Simulation summary

HfZr4C4 (101) surface (C2/m); r2SCAN; E_vac − E_F: 3.28 eV
BaCdGa3 (112) surface (I-4m2); r2SCAN; E_vac − E_F: 3.57 eV
Cs4O (411) surface (I4_1/amd); r2SCAN+rVV10; E_vac − E_F: 1.75 eV
Ta2NbC2 (131) surface (C2/c); r2SCAN; E_vac − E_F: 3.79 eV
BaAg2Sn2 (I4/mmm), (101) surface; r2SCAN; E_vac − E_F: 2.67 eV
Fe2GeSi (001) surface (P4/mmm), spin-unpolarized; r2SCAN; E_vac − E_F: 4.55 eV
V5Ge3C (P63/mcm), (21-30) surface; r2SCAN; E_vac − E_F: 4.70 eV
Ni4Si (310) surface (I4/m), spin-unpolarized; r2SCAN; E_vac − E_F: 4.89 eV
Fe2Co3Ge (P-3m1), (01-11) surface; r2SCAN; E_vac − E_F: 3.99 eV
Li2AgIn (110) surface (F-43m); r2SCAN; E_vac − E_F: 3.87 eV
NaGd2Te3 (105) surface (Immm); r2SCAN; E_vac − E_F: 3.18 eV
ScNi2 (Fd-3m), (331) surface, no spin; r2SCAN; E_vac − E_F: 3.65 eV
Mg4AgZn (112) surface (I422); r2SCAN; E_vac − E_F: 3.86 eV
WCoB (001) surface (Pnma), spin-unpolarized; r2SCAN; E_vac − E_F: 4.68 eV
V2SnC MAX phase (0001) surface; PBEsol; E_vac − E_F: 4.70 eV
dihafnium silicide (112) surface (I4/mcm); r2SCAN+rVV10; E_vac − E_F: 3.60 eV